Calculated properties

| Compound | Space group | System | Method | Formation energy [eV atom⁻¹] | lab value |
|---|---|---|---|---|---|
| ordered Bi₂Te₁.₅Se₁.₅ | Pmn2₁ | no spin | r²SCAN+rVV10 | -0.31 | - |
| ThV₂O₆ | C2/m | - | r²SCAN | -3.10 | - |
| Y₃Co₇Ni₂ | R3m | - | r²SCAN | -0.13 | - |
| CaCrF₄ | Fddd | - | r²SCAN+U | -3.46 | - |
| InOF | Cmmm | - | r²SCAN | -2.23 | - |
| ZnSi(OH)₆ | P1 | - | r²SCAN+rVV10 | -1.57 | - |
| K₆O₂(O₂) | C2/m | - | r²SCAN | -1.15 | - |
| RbClO₄ | C2/m | - | r²SCAN | -0.71 | RbClO4 (Pnma): formation enthalpy = -437.19 kJ/mol (298 K) |
| CsTlHgF₆ | P312 | - | r²SCAN+rVV10 | -2.12 | - |
| La₂NiRhO₆ | C2/m | - | r²SCAN+U | -2.50 | - |
| NaAlO(CO₃) | P-6 | - | HSE | -2.10 | - |
| RbSrBr₃ | Pnma | - | r²SCAN | -2.26 | - |
| Re₃B | Cmcm | no spin | r²SCAN | -0.23 | - |
| BaGe₆ | Cmcm | - | r²SCAN | -0.18 | - |
| Fe₄BeP | P-3m1 | - | r²SCAN | -0.04 | - |
| Ba2Pd3Zn14 | R-3m | - | r²SCAN | -0.31 | - |